{"compound": "TiMgN2", "space_group": "No. 166", "method": "DFT (r2SCAN)", "energy of the chalcopyrite polymorph relative to this structure [meV atom⁻¹]": 123}
{"compound": "HgAuTe2", "space_group": "C2/m", "method": "r²SCAN+rVV10", "energy of the chalcopyrite polymorph relative to this structure [meV atom⁻¹]": 57}
{"compound": "MgCrN2", "space_group": "R-3m", "method": "DFT (r2SCAN)", "energy of the chalcopyrite polymorph relative to this structure [meV atom⁻¹]": 54}